Simulation summary

When the intermediate in the aqueous cleavage of the Si-O bond of Si(OH)2-O in the ring Si(OH)2O(Si(OH)2O)2 (a cluster model of strained SiO2) by HF (3 further explicit waters, etchant at 1 mol/L, associative path; at this point: adduct) is calculated with ωB97M-V/SMD//B3LYP-D4, the Wiberg bond order between the central Si and the leaving O is 0.56, the IAO-derived charge of the silicon center is 1.93 e, the partial charge on the leaving oxygen from intrinsic atomic orbital analysis is -1.05 e and the Si–F Wiberg index for the newly created bond is 0.49.
When methylsilane adsorbed on a-HfO<sub>2</sub> (6.7 OH/nm²) (slab cell with a surface area of 1.19 nm²) is calculated with transition-state theory on r²SCAN+rVV10 (remark: not checked against measurements; one patch of a glass that a learned potential made), the Arrhenius activation energy of molecular desorption at 250 °C is 0.48 eV, the log₁₀ of the Arrhenius prefactor for desorption of the intact molecule, in s⁻¹, at 250 °C is 15.6, the log10 of the rate coefficient for molecular desorption in s⁻¹ at 150 °C is 9.8, the log10 of the rate coefficient for molecular desorption in s⁻¹ at 250 °C is 11.0, the log10 of the rate coefficient for molecular desorption in s⁻¹ at 350 °C is 11.7 and the log10 of the rate coefficient for molecular desorption in s⁻¹ at 450 °C is 12.2.
We ran LAK on r²SCAN geometries on an O atom (neighbours In at 2.06 Å (which has 5 O), In at 2.11 Å (5 O), In at 2.12 Å (5 O); 2.57 Å from the defect) at an O vacancy holding one H (charge +1; as H on metal; the missing O was bonded to 2 In and 2 Ga; nearest metals Ga at 1.8 Å, Ga at 2.0 Å, In at 2.3 Å, In at 2.4 Å and Ga at 3.4 Å) in amorphous phase of In-Ga-Zn-O with 4:1:1 cation stoichiometry (remark: such values missed their lab check; a learned potential made the glass) and found that its C_Q(¹⁷O) is 4.32 MHz and its quadrupolar asymmetry parameter η<sub>Q</sub> is 0.31.
When fluorite-type CoSi2 [Fm-3m] is calculated with optB88-vdW, the change in equilibrium volume relative to rev-vdW-DF2 is 1.1 %.
When B in place of one Si atom 0.6 Å below the Si-terminated hexagonal MoSi2(10-11) surface is calculated with rev-vdW-DF2 (remark: this method missed its lab check on pure metals), the ΔE for host + BH<sub>3</sub>(g) → host with B in place of one Si + 3/2 H<sub>2</sub>(g) + Si(s) is 0.26 eV and the ΔE<sub>seg</sub> (this site minus the equivalent site at 4.5 Å depth) is -0.09 eV.
When Ni(iPr-dad)2 adsorbed on Ni/Si-terminated NiSi(111) (iPr-dad: 1,4-diisopropyl-1,4-diazabutadiene) is calculated with RPBE//rev-vdW-DF2 (remark: the same calculation in rev-vdW-DF2 missed its lab check), the adsorption energy, with more negative values meaning stronger binding is 0.89 eV and the formation energy referenced to solid Ni and gas-phase CH<sub>4</sub>, NH<sub>3</sub> and H<sub>2</sub> is 20.39 eV.
When the reaction SiOCl(g) → SiCl(g) + O(g) is calculated with B2GP-PLYP-D3(BJ)//ωB97X-D3(BJ) (remark: not checked against measurements), the dissociation energy at 0 K is 5.60 eV.
When a Si atom (in C3H9Si; bonded to 3 C, and to Ru of the surface) of the adsorbed product of the step SiMe3(NMe2) → SiMe3* + NMe2* on uncovered (0001) face of ruthenium (adsorbed at a surface density of 0.99 × 10¹⁴ per cm²) is calculated with RPBE ΔSCF on r²SCAN+rVV10 geometries (remark: not checked against measurements; the product may have lower forms), the core-level Si 2p3/2 binding-energy shift (relative to Si bonded to N and 3 C in gaseous SiMe3(NMe2), after adding the adsorbate-free surface's work function) is -1.84 eV.
We ran PBEsol ΔSCF on r²SCAN geometries on the Al–O complex (Al<sub>Si</sub>–O<sub>i</sub>) in 4H-silicon carbide (4H polytype, charge -1, on the Si site with 4 C at 1.88 to 1.89 Å, atom: O with 1 C at 1.42 Å, 1 Si at 1.60 Å and 1 Al at 2.20 Å, part of the defect) (remark: such values missed their lab check) and found that its O 1s BE shift referenced to the oxygen-on-carbon defect with charge +2 is -2.35 eV.
When a free-standing rutile (P42/mnm) SnO<sub>2</sub>(101) slab with 6 cation layers (relaxed in-plane lattice parameters, as-cut surface areas, clean surfaces) is calculated with r²SCAN+rVV10 (remark: not checked against measurements), the effective coordination number in cation layer 1 from the surface, averaged over both faces is 4.8, the effective coordination number in cation layer 2 from the surface, averaged over both faces is 6.0 and the effective coordination number in cation layer 3 from the surface, averaged over both faces is 6.0.
We ran ωB97M-V/SMD//B3LYP-D4 on Si–N bond scission by N(CH<sub>3</sub>)<sub>4</sub>⁺/OH⁻ in water for the SiF<sub>3</sub>-NHSiH<sub>3</sub> cluster model of silicon nitride (explicit solvation by 3 extra waters, 1 molar etchant in preassociated form, associative channel) (remark: this method missed its lab check) and found that its E<sub>elec</sub>(RC) rel. to isolated reactants is -61.5 kJ/mol, its electronic energy of the first saddle point (Si–O bond making with H transfer) relative to the separated-reactant asymptote is -40.8 kJ/mol, its relative electronic energy of the first intermediate (adduct, separated reactants = 0) is -156.9 kJ/mol, its electronic energy change from the isolated reactants to transition state 2 (hydrogen transfer) is -84.8 kJ/mol, its electronic energy of the addition intermediate Int2 relative to the separated-reactant asymptote is -94.1 kJ/mol and its ΔE<sub>el</sub> of the H-transfer transition state TS3 vs. separated reactants is -93.8 kJ/mol.
We ran r²SCAN on HSE06 geometries on the Ge–O complex (Ge<sub>Si</sub>–O<sub>i</sub>) in alpha-quartz silicon dioxide [No. 154] (charge +1, spin 1/2, about C1 symmetry, nucleus: Ge with 4 O at 1.69 to 1.93 Å, part of the defect, 1.93 Å from the atom with the most spin) (remark: the isotropic part lacks core polarization) and found that its ⁷³Ge isotropic HF parameter a is 4.02 MHz and its ⁷³Ge anisotropic hf coupling A<sub>aniso</sub> (A∥ = A<sub>iso</sub> + 2A_aniso) is -0.14 MHz.
When the aqueous cleavage of the Si-Si bond of Si(SiH3)(OH)2-SiH3 (a cluster model of silicon) by two HF (3 further explicit waters, etchant at 1 mol/L, its parts already together, associative path) is calculated with DLPNO-CCSD(T)/CBS//B3LYP-D4 plus ωB97M-V/SMD solvation (remark: this method missed its lab check), the Gibbs free energy of the reactant complex relative to the separated reactants at 25 °C is 32.4 kJ/mol, the Gibbs energy change at 25 °C on going from the separated reactants to transition state 1 (Si-F formation accompanied by 3 H transfers) is 72.8 kJ/mol, the ΔG(INT) vs. separated reactants (adduct, 25 °C) is 55.1 kJ/mol, the Gibbs free energy of TS2 (Si–Si cleavage with 3 H transfers) relative to the separated reactants at 25 °C is 86.9 kJ/mol and the relative free energy of the product complex (PC) at 25 °C, with the sum of the isolated reactants set to zero is -107.1 kJ/mol.
When layered hexagonal (held flat) AlN with Zn on 12.5% of the cation sites and Ti on 12.5% of the cation sites (stress-free, one quasi-random Al36Zn6Ti6N48 cell) is calculated with r²SCAN+rVV10, the average volume per cation is 20.24 Å^3 and the axial ratio is 1.267.
We ran HSE06 on r²SCAN geometries on a Zn atom (with a share of the trapped electrons; neighbours O at 1.98, 1.99 and 2.05 Å; nearest metal Ga at 2.51 Å; 1.45 Å from the defect) at an O vacancy (charge 0; the missing O was bonded to 2 Ga and 1 Zn; nearest metals Ga at 1.4 Å, Zn at 1.4 Å, Ga at 2.1 Å, Zn at 3.5 Å and Zn at 3.6 Å) in non-crystalline InGaZnO<sub>4</sub> formed by cooling at 3 kelvin per picosecond (remark: such values missed their lab check; a learned potential made the glass) and found that its nuclear quadrupole coupling constant C_Q of ⁶⁷Zn is -13.2 MHz and its quadrupolar asymmetry parameter η<sub>Q</sub> is 0.54.
We ran HSE06 on r²SCAN geometries on an O atom (bonded to 3 In at 2.05 to 2.12 Å) in amorphous phase of In-Ga-Zn-O with 4:2:3 cation stoichiometry (non-defective cell, melt-quench realization 3) (remark: such values missed their lab check; a learned potential made the glass) and found that its C_Q(¹⁷O) is 4.87 MHz.
We ran r2SCAN meta-GGA on F on O's site in amorphous In-Ga oxide (In:Ga = 1:2) (charge +1, as a fluoride ion, with F bonded to Ga at 1.86 Å, In at 2.22 Å, In at 2.32 Å) (remark: a learned potential made the glass) and found that its wavenumber of the highest harmonic normal mode of the defect in a frozen host is 501 1/cm and its net atomic charge of that F from Bader analysis is -0.78 e.
We ran transition-state theory on ωB97M-V//r²SCAN+rVV10 on the reaction C2H3O2* + H* → CH4 + CO2* at a full inhibitor layer of acetic acid (bound by AcOH + NH2* → C2H3O2* + NH3; 4.3 per nm²) on amorphous Si<sub>3</sub>N<sub>4</sub> surface with 4.3 NH<sub>2</sub> nm⁻² and 4.3 NH nm⁻² (slab cell with a surface area of 1.16 nm²) (remark: r2SCAN+rVV10 missed its lab check on layers' densities and losses; its edge-sharing tetrahedra may be unusually reactive; one patch of a glass that a learned potential made; the slab has a lower form; with estimated vibrations) and found that its log10 of the forward rate coefficient in s⁻¹ at 250 °C is -25.5.
We ran HSE06 hybrid DFT on vacancy-assisted diffusion of substitutional Y on Ga sites in wurtzite gallium(III) nitride [No. 186] (path: the lowest for long-range travel within one plane, charge -3) (remark: a rival form or path lies close; not checked against measurements) and found that its volume of migration, defined as +∂E<sub>m</sub>/∂p is 4.3 Å^3, its ∂E<sub>m</sub>/∂ε<sub>biax</sub> in the (001) plane, tensile strain positive is -155 meV/%, its minimum strain derivative of the migration barrier over orientations, uniaxial stress along [100] (tensile strain positive) is -60 meV/% and its upper limit over orientations of the slope of hopping barrier versus tensile strain, uniaxial loading along [100] is -40 meV/%.
We ran scalar-relativistic r²SCAN on an isolated pair of neutral Sc and Bi atoms (lowest electronic state found) and found that its energy of the HOMO with the atoms 0.7 Å apart is -3.35 eV, its energy of the HOMO with the atoms 0.8 Å apart is -3.55 eV, its energy of the HOMO with the atoms 0.9 Å apart is -4.59 eV, its energy of the HOMO with the atoms 1 Å apart is -4.63 eV, its energy of the HOMO with the atoms 1.1 Å apart is -4.51 eV and its energy of the HOMO with the atoms 1.2 Å apart is -3.63 eV.
We ran rev-vdW-DF2 on 6-atom Cu cluster on CH<sub>3</sub>-covered Si(111) with full coverage of one CH<sub>3</sub> on each top-layer Si atom (no chemical reaction with the support) (remark: the same calculation in r2SCAN+rVV10 missed its lab check) and found that its energy of the heaped or upright form less the flat-lying form is -0.03 eV.
We ran DD-PBE0 on missing oxygen atom in amorphous In-Ga oxide with an In-to-Ga atomic ratio of 1:1 (remark: a learned potential made the glass; not checked against measurements) and found that its site-to-site standard deviation of the minimum single-hop vacancy migration barrier, q = +2 is 0.33 eV.
We ran rev-vdW-DF2 on individual Ti atom on a free-standing 1H-TaS<sub>2</sub> membrane with a single-atom Ta vacancy (at its adsorption site) (remark: the same calculation in r2SCAN+rVV10 missed its lab check) and found that its out-of-plane distance from the centre plane of the sheet is 0.00 Å.
We ran HSE06 on r²SCAN+rVV10 geometries on polar orthorhombic (Pca21) ZrO2 with Al on 6.25% of the cation sites and compensating vacancies on 1.56% of the O sites ((111) film at 0% biaxial strain, one quasi-random Zr30Al2O63 cell, uniform polarization reversal with oxygen crossing the cation planes, through Pbcm) and found that its calculated band gap (at the transition state) is 4.90 eV.